Computed values

compound, space group, theory, result
orthorhombic HfZn2Ga, F222, HSE06, theoretical Eg 0.00 eV
hexagonal NiAu3, P6_3/mmc, PBEsol, "e-ph resistivity at 300 K (I ∥ ab) 4.459 μΩ·cm; ρc (phonon-limited, 300 K) 5.079 μΩ·cm; electron-phonon coupling constant λ 0.132; mean free path le of conduction electrons at 300 K 21.23 nm"